crystal; symmetry; case; functional; remark; result
In2Sb4Se4Te5; -; Ge substituting for Sb (site 2 of 4) in a sheet, 1 in 8; DFT (r2SCAN); doubtful: the cells may differ in a second way, such as a distortion that only some of them made, so their differences needn't come from the stated change; "lattice parameter a 4.216 Å; b 11.15 Å; thickness between the outermost atoms 7.313 Å; average distance from the impurity site to the 6 nearest atoms 2.876 Å; areal strain based on area per atom 0.783 %"
orthorhombic Cu2CdGeS4; -; Hg_{Cd}, 12.5% Hg; hybrid DFT (HSE06); -; "lattice parameter a 7.738 Å; b 6.592 Å; cell parameter along the c axis 6.325 Å; average distance from the impurity site to the 4 nearest atoms 2.563 Å; volumetric strain based on volume per atom 0.086 %"
In5GaSe4S2; P3m1, no. 156; P_{S} (site 2 of 2), 1 in 6; r²SCAN+D3(BJ); -; "lattice parameter a 3.946 Å; cell parameter along the c axis 24.56 Å; average distance from the impurity site to the 3 nearest atoms 2.509 Å; volumetric strain based on volume per atom -0.035 %"
ordered Hf0.125Zr0.25Ti0.625N; R3m, no. 160; O_{N} (site 6 of 8), 12.5% O; DFT (r2SCAN); -; "lattice parameter a 3.085 Å; cell parameter along the c axis 60.77 Å; average distance from the impurity site to the 6 nearest atoms 2.280 Å; volumetric strain based on volume per atom 0.210 %"
wurtzite CdSe; P63mc; Pd substituting for Cd, 1 in 18; DFT (r2SCAN); -; "lattice parameter a 4.335 Å; cell parameter along the c axis 7.028 Å; average distance from the impurity site to the 4 nearest atoms 2.534 Å; volumetric strain based on volume per atom -0.947 %"
V3C2Si; P63/mmc; Al substituting for Si, 1 in 8; DFT (r2SCAN); -; "lattice parameter a 2.915 Å; cell parameter along the c axis 17.10 Å; average distance from the impurity site to the 6 nearest atoms 2.636 Å; volumetric strain based on volume per atom 0.371 %"
MoAs; P-6m2, no. 187; -; DFT (r2SCAN); -; "lattice parameter a 3.349 Å; cell parameter along the c axis 3.324 Å; calculated density 8.788 g/cm³; average nearest-neighbour interatomic distance 2.550 Å; minimum distance between any two atoms 2.550 Å"
ZrSn3S8; P3m1, no. 156; In_{Sn} (site 1 of 3), 1 in 9; r²SCAN+D3(BJ); -; "lattice parameter a 3.666 Å; cell parameter along the c axis 23.62 Å; average distance from the impurity site to the 6 nearest atoms 2.614 Å; volumetric strain based on volume per atom -0.504 %"
CaRuO3; P6322; Na substituting for Ca, 1 in 6; DFT (r2SCAN); -; "lattice parameter a 5.491 Å; cell parameter along the c axis 5.096 Å; average distance from the impurity site to the 6 nearest atoms 2.408 Å; volumetric strain based on volume per atom 0.147 %"
ordered Cd0.75Zn0.25S; Pm, no. 6; -; hybrid DFT (HSE06); -; "lattice parameter a 7.078 Å; b 4.067 Å; cell parameter along the c axis 13.54 Å; angle between the a and c axes of the conventional cell 99.75 deg"
InAl5P2As4; P3m1, no. 156; -; DFT (r2SCAN); -; "lattice parameter a 4.012 Å; cell parameter along the c axis 19.71 Å"
ilmenite-type LiNbO3; R-3; Ir substituting for Nb, 1 in 8; DFT (r2SCAN); -; "lattice parameter a 5.197 Å; cell parameter along the c axis 14.19 Å; average distance from the impurity site to the 6 nearest atoms 1.978 Å; volumetric strain based on volume per atom -0.706 %"
double perovskite Sr2CoTeO6; -; Sb_{Co}, 1 in 4; DFT (r2SCAN); -; "lattice parameter a 5.704 Å; b 5.698 Å; cell parameter along the c axis 9.885 Å; average distance from the impurity site to the 6 nearest atoms 2.169 Å; volumetric strain based on volume per atom 4.370 %"
Ti2Rh; I4/mmm, no. 139; Cu_{Ti}, 1 in 18; DFT (r2SCAN); -; "lattice parameter a 3.037 Å; cell parameter along the c axis 9.813 Å; average distance from the impurity site to the 14 nearest atoms 2.886 Å; volumetric strain based on volume per atom -0.778 %"
Cr3Se8; R-3, no. 148; -; DFT-PBEsol; -; "lattice parameter a 8.392 Å; cell parameter along the c axis 10.63 Å"
TiRhAs; P31m, no. 157; Mg_{Ti}, 1 in 9; DFT (r2SCAN); -; "lattice parameter a 6.477 Å; cell parameter along the c axis 3.732 Å; average distance from the impurity site to the 11 nearest atoms 2.833 Å; volumetric strain based on volume per atom 0.603 %"
ordered In0.2Al0.8P0.2As0.8; Cm, no. 8; -; hybrid DFT (HSE06); -; "lattice parameter a 13.41 Å; b 4.041 Å; cell parameter along the c axis 9.922 Å; calculated density 3.928 g/cm³; average nearest-neighbour interatomic distance 2.442 Å; angle between the a and c axes of the conventional cell 119.5 deg"
Pt3BSi8P6; P1, no. 1; close pair; DFT (r2SCAN); -; "lattice parameter a 8.332 Å; b 9.119 Å; cell parameter along the c axis 9.488 Å; shortest B–B distance 3.180 Å"
ordered Mg0.25Cd0.25Zn0.5O; Amm2, no. 38; -; DFT (r2SCAN); -; "lattice parameter a 3.321 Å; b 7.856 Å; cell parameter along the c axis 8.274 Å"
Ta5MoN6; P31m, no. 157; C_{N} (next to 5 Ta), 1 in 18; DFT (r2SCAN); -; "lattice parameter a 5.205 Å; cell parameter along the c axis 5.788 Å; average distance from the impurity site to the 5 nearest atoms 2.134 Å; volumetric strain based on volume per atom 0.227 %"
Ca2Ag6Zn; P-3m1, no. 164; -; DFT (r2SCAN); -; "lattice parameter a 5.884 Å; cell parameter along the c axis 6.163 Å"
RhCu4Al5; P4/m; -; DFT (r2SCAN); -; "lattice parameter a 6.580 Å; cell parameter along the c axis 2.995 Å; calculated density 6.301 g/cm³; average nearest-neighbour interatomic distance 2.551 Å; minimum distance between any two atoms 2.550 Å"
GeSi8C; Cm; -; DFT (r2SCAN); -; "lattice parameter a 19.36 Å; b 3.698 Å; cell parameter along the c axis 5.233 Å; angle between the a and c axes of the conventional cell 105.6 deg"
Ti2Sn; P63/mmc, no. 194; W_{Ti} (11-fold site), 1 in 24; DFT (r2SCAN); -; "lattice parameter a 4.734 Å; cell parameter along the c axis 5.614 Å; average distance from the impurity site to the 11 nearest atoms 2.912 Å; volumetric strain based on volume per atom -0.150 %"
Ag2WSe4; -; V substituting for W in a sheet, 1 in 4; DFT (r2SCAN); -; "lattice parameter a 6.005 Å; thickness between the outermost atoms 2.980 Å; average distance from the impurity site to the 4 nearest atoms 2.317 Å; areal strain based on area per atom -0.799 %"
Zr5Te6; P-3m1; Ti substituting for Zr (site 4 of 4), 1 in 15; DFT (r2SCAN); -; "lattice parameter a 11.80 Å; cell parameter along the c axis 7.114 Å; average distance from the impurity site to the 11 nearest atoms 3.222 Å; volumetric strain based on volume per atom -0.652 %"
LaRhGa6; P4/mmm, no. 123; -; DFT (r2SCAN); -; "lattice parameter a 4.309 Å; cell parameter along the c axis 8.056 Å"
CaScSe2; R-3m, no. 166; -; DFT (r2SCAN); -; "lattice parameter a 3.982 Å; cell parameter along the c axis 19.92 Å; calculated density 4.425 g/cm³; average nearest-neighbour interatomic distance 2.803 Å; minimum distance between any two atoms 2.769 Å"
NbAsSe5; P21/m, no. 11; -; r²SCAN+D3(BJ); -; "lattice parameter a 9.273 Å; b 3.584 Å; cell parameter along the c axis 10.54 Å; calculated density 5.862 g/cm³; average nearest-neighbour interatomic distance 2.508 Å; angle between the a and c axes of the conventional cell 114.5 deg"
Sc3Si2; P4/mbm; As substituting for Si, 1 in 12; DFT (r2SCAN); -; "lattice parameter a 7.018 Å; cell parameter along the c axis 3.936 Å; average distance from the dopant atom to the nearest neighboring atom 2.619 Å; volumetric strain based on volume per atom -0.023 %"
TaB2; P-3m1, no. 164; Mg_{Ta}, 1 in 18; DFT (r2SCAN); -; "lattice parameter a 3.083 Å; cell parameter along the c axis 3.321 Å; average distance from the impurity site to the 12 nearest atoms 2.419 Å; volumetric strain based on volume per atom -0.063 %"
IrO2; P42/mnm, no. 136; Li_{Ir}, 1 in 8; DFT (r2SCAN); -; "lattice parameter a 4.481 Å; cell parameter along the c axis 3.132 Å; average distance from the impurity site to the 6 nearest atoms 2.010 Å; volumetric strain based on volume per atom -1.241 %"